Calculated properties

## Ba2NiRhO6 in Fm-3m, species: O2, start: crystal
r²SCAN+U results
remark: the crystal is unstable
energy to give off O2: 0.92 eV per molecule

## RbAgTiTe3 in P21/m
r²SCAN+rVV10 results
shear modulus: 15 GPa
Young's modulus: 39 GPa

## FeSbAs in Pmn2_1, no spin
r2SCAN results
density: 8.04 g/cm³
cohesive energy: 3.33 eV/atom

## Tl2Cu2SnSe4 in Fmm2
r²SCAN+rVV10 results
energy of formation: -0.37 eV per atom

## Ni2FeSe4 in Fd-3m
r2SCAN results
volume: 18.8 Å³ per atom

## Hf2NiPt in P2_1/m, no spin
r2SCAN results
energy of formation: -0.84 eV per atom

## CsAl2F7 in Cmcm, compare: mixture
LDA results
volume in LDA: 13.35 Å³ per atom
formation energy in LDA: -3.693 eV per atom

## K3OsO5 in P3_121
r2SCAN results
energy of formation: -1.57 eV per atom

## Na2B2S5 in Cmcm
PBE results
density: 1.60 g/cm³
cohesive energy: 4.04 eV/atom

## Cs2CrGeCl6 in I4/mmm
r²SCAN+U+rVV10 results
volume: 27.4 Å³ per atom

## Ag3F2 in C2/m
HSE06 results
energy above competing phases: -19 meV/atom

## Ba2CuO2Cl in R-3m
r²SCANh results
net moment: 0.00 μB per atom

## LaF3 (lanthanum fluoride) in P6_3/mmc
HSE06 results
calculated band gap: 9.52 eV
experiment: LaF3 (P-3c1): band gap 10.0 eV (approximate)

## CsRh3Pb5 in P6/mmm
r2SCAN results
calculated band gap: 0.00 eV

## Eu4CdS5 in I4/m
PBE results
energy of formation: -1.82 eV per atom

## Cd2SiO4 (cadmium orthosilicate) in I-42d
PBE results
volume: 14.3 Å³ per atom

## LiGaH4 (lithium gallium hydride) in C2/c
r2SCAN results
volume: 10.9 Å³ per atom

## Th3Ni2PdIn3 in P-62m, no spin
r2SCAN results
volume: 22.1 Å³ per atom

## ordered Na0.2Li0.8F in C2/m
r2SCAN results
net moment: 0.00 μB per atom

## MgAl2B6 in P6/mmm, no spin
PBE results
density: 3.00 g/cm³
cohesive energy: 5.21 eV/atom
states at Fermi level: 0.10 per eV per atom

## CoP3 in Im-3
r²SCAN+rVV10 results
calculated band gap: 0.00 eV
experiment: band gap 0.43 eV (skutterudite, 298 K)

## Ta2MoC3 in P-3m1
r2SCAN results
energy of formation: -0.40 eV per atom

## NiRhF6 in R-3
r²SCAN+U results
density: 4.82 g/cm³
energy above competing phases: -41 meV/atom

## Gd3Mg4Ag2 in P-6
PBE results
energy of formation: -0.19 eV per atom